Computed values

r2SCAN+U run on Ba5Co5O14 [C2, No. 5] finished: E_f = -2.0 eV/atom
r2SCAN run on Th2Ni3IrGe4 [P4mm, No. 99] finished: E_f = -0.8 eV/atom